First-principles data

When CoNi2Sn (P4/mmm) is calculated with PBEsol, the magnetic moment per atom is 0.28 μB per atom.

We ran r2SCAN on hexagonal Laves phase Mn2Co3Ge (P6_3/mmc) (-0.5% biaxial strain in the (11-20) plane) and found that its magnetic moment per atom is 2.14 μB per atom.

We ran PBEsol on TiTa4Fe5 (P4/mmm) and found that its magnetic moment per atom is 0.35 μB per atom.

When Na6CrFeSi2C2O14 (Pm) (+1.5% shear strain between [010] and [100]) is calculated with r2SCAN (remark: not the ground state), the magnetic moment per atom is 0.31 μB per atom.

We ran PBEsol on AcMnTeO6 (P-31m) (remark: not the ground state) and found that its magnetic moment per atom is 0.33 μB per atom.

We ran PBEsol on D019 Fe3Ge (P63/mmc) (-1.2% biaxial strain in the (0001) plane) and found that its magnetic moment per atom is 1.53 μB per atom. Experimentally, unstrained Fe3Ge (Ni3Sn type, P63/mmc) has a saturation moment per atom of 1.43 μB.

We ran HSE06 on Cs4CrGeBr12 (R-3m) and found that its magnetic moment per atom is 0.11 μB per atom.

We ran r2SCAN on MnNi3Pd (I4mm) and found that its magnetic moment per atom is 1.27 μB per atom.